Computed values

Task: estimate the AM05 result for Ge$_{2}$GaSbTe$_{5}$ (Cm, No. 8) (remark: doubtful: it includes the strain energy of another functional's geometry).
Answer: formation enthalpy -0.1 eV/atom

Task: estimate the rev-vdW-DF2 result for a nanosheet of GeSc$_{2}$Se$_{2}$Te$_{2}$.
Answer: formation enthalpy -1.0 eV/atom

Task: estimate the PET-OMAD-S (machine-learned potential) result for Na3AsSe3 (P213).
Answer: formation enthalpy -0.8 eV/atom

Q: What does LDA give for La2Ag2Zr3O10 (I4/mmm)?
A: The formation enthalpy is -3.0 eV/atom.

Task: estimate the MACE-MPA-0 (machine-learned potential) result for the Co-Cu-Sn compound CoCuSn (P6$_{3}$/mmc, No. 194).
Answer: formation enthalpy 0.1 eV/atom

Q: What does MACE-MPA-0 (machine-learned potential) give for BAl7N8 (Cm)?
A: The formation enthalpy is -1.3 eV/atom.

Task: estimate the PBEsol result for Hg$_{4}$PTe$_{2}$Br (Pmm2, No. 25).
Answer: formation enthalpy -0.2 eV/atom

Q: What does PBE+U give for NiSnOF5 (C2/m)?
A: The formation enthalpy is -2.2 eV/atom.

Q: What does LAK give for NaHSeO$_{4}$ (P2$_{1}$/c, No. 14) (remark: doubtful: it includes the strain energy of another functional's geometry)?
A: The formation enthalpy is -1.2 eV/atom.
In the lab, NaHSeO4 (phase not stated) shows a formation enthalpy of -821.4 kJ/mol (298 K).

Q: What does PBEsol give for paraelectric LiNbO3 (R-3c) (remark: doubtful: it includes the strain energy of another functional's geometry)?
A: The formation enthalpy is -2.6 eV/atom.
Experimentally, LiNbO3 (hexagonal, R3c) has a formation enthalpy of -1365.2 kJ/mol (298 K).

Q: What does PBE give for strontium titanium ruthenium oxide (Sr$_{2}$TiRuO$_{6}$) (I4/m, No. 87)?
A: The formation enthalpy is -2.5 eV/atom.

Task: estimate the revPBE result for scandium niobium oxide (ScNbO$_{2}$) (R$\bar{3}$m, No. 166) (remark: doubtful: it includes the strain energy of another functional's geometry).
Answer: formation enthalpy -2.0 eV/atom

Q: What does PBE give for indium gallium aluminum oxide (In$_{2}$GaAlO$_{6}$) (P$\bar{6}$m2, No. 187)?
A: The formation enthalpy is -1.9 eV/atom.

Q: What does r2SCAN give for SnZn$_{2}$SeTe$_{2}$ (P$\bar{3}$m1, No. 164)?
A: The formation enthalpy is -0.3 eV/atom.

Q: What does PW91 give for indium gallium nitride (In$_{2}$Ga$_{3}$N$_{5}$) (R3m, No. 160)?
A: The formation enthalpy is -0.3 eV/atom.

Task: estimate the MACE-MPA-0 (machine-learned potential) result for the Ag-Cu-Pd-Sn compound AgCuPdSn (F$\bar{4}$3m, No. 216).
Answer: formation enthalpy -0.1 eV/atom

Task: estimate the PET-MAD-S 1.6 (machine-learned potential) result for cesium silver fluoride (CsAgF$_{2}$) (R$\bar{3}$m, No. 166).
Answer: formation enthalpy -1.9 eV/atom

Task: estimate the PBEsol result for sulvanite-type Cu3TaS4 (P-43m).
Answer: formation enthalpy -0.6 eV/atom

Q: What does PET-OMAD-S (machine-learned potential) give for CuPt-type InAlP$_{2}$?
A: The formation enthalpy is -0.4 eV/atom.

Q: What does SevenNet-l3i5 (machine-learned potential) give for lead mercury zinc sulfide (Pb$_{6}$HgZnS$_{8}$) (P2/m, No. 10)?
A: The formation enthalpy is -0.5 eV/atom.

Task: estimate the r2SCAN result for K$_{2}$VCS (P$\bar{6}$m2, No. 187) (remark: doubtful: it includes the strain energy of another functional's geometry).
Answer: formation enthalpy 0.0 eV/atom

Q: What does PBE give for zinc-blende GeC (F$\bar{4}$3m, No. 216)?
A: The formation enthalpy is 0.4 eV/atom.

Q: What does AM05 give for vanadium lead sulfide (VPbS$_{2}$) (P6$_{3}$/mmc, No. 194)?
A: The formation enthalpy is -0.8 eV/atom.

Task: estimate the LAK result for Pt2Ni2SiGe3 (Pm) (remark: doubtful: it includes the strain energy of another functional's geometry).
Answer: formation enthalpy -0.3 eV/atom

Q: What does LDA give for hafnium titanium carbide (Hf$_{2}$TiC$_{3}$) (I4/mmm, No. 139)?
A: The formation enthalpy is -0.9 eV/atom.

Q: What does MACE-MPA-0 (machine-learned potential) give for strontium tin titanium oxide (SrSnTi$_{2}$O$_{6}$) (I$\bar{4}$2m, No. 121)?
A: The formation enthalpy is -2.8 eV/atom.

Q: What does SevenNet-0+D3(BJ) (machine-learned potential) give for lead scandium niobium oxide (Pb$_{2}$ScNbO$_{6}$) (P4/mmm, No. 123)?
A: The formation enthalpy is -2.3 eV/atom.

Task: estimate the PBEsol result for manganese nickel arsenide (MnNiAs) (Pmm2, No. 25).
Answer: formation enthalpy -0.2 eV/atom

Task: estimate the PBEsol result for titanium tin selenide (TiSnSe$_{4}$) (I$\bar{4}$m2, No. 119).
Answer: formation enthalpy -0.5 eV/atom

Task: estimate the SevenNet-l3i5 (machine-learned potential) result for the Ta-W-Ga compound TaWGa$_{6}$ (C2/m, No. 12).
Answer: formation enthalpy 0.0 eV/atom

Q: What does MACE-MPA-0 (machine-learned potential) give for barium bismuth tantalum oxide (Ba$_{2}$BiTaO$_{6}$) (Amm2, No. 38)?
A: The formation enthalpy is -2.6 eV/atom.

Q: What does MACE-MPA-0 (machine-learned potential) give for lead tin titanium oxide (Pb$_{2}$SnTiO$_{6}$) (Pmm2, No. 25)?
A: The formation enthalpy is -2.0 eV/atom.